At the PBEsol level, WMo5 in P2/m shows a mean distance d_avg of the 8 nearest atoms from the W site of 2.719 angstrom.